DFT results

Formula; Symmetry; System; Method; Result; measured
ordered SnS₀.₂Te₀.₈; I4/mmm; +1.5% uniaxial strain along [001], other dimensions held; GGA-PBE; "elastic strain energy 2.078 meV atom⁻¹; uniaxial stress (+ tensile, − compressive) 1.359 GPa"; -
Sn3Ge3Si6N16; P1; -0.75% biaxial strain in the (010) plane; r²SCAN; atomic volume 12 Å³/atom; -
ordered Sn₂.₅Si₁.₅C; Cm; -; GGA-PBE; calculated band-gap energy 0.0 eV; -
GaN; P63/mmc; at 1.5 GPa; r²SCAN+rVV10; "lattice parameter a 3.179 angstrom; c-axis lattice parameter 6.652 angstrom; crystallographic density D_x 4.777 g cm⁻³; avg. NN distance r_NN 1.835 angstrom; mean bond length between the Ga site and its 3 nearest neighbours 1.835 angstrom"; GaN (P63mc) at ambient pressure: density = 6.095 g/cm³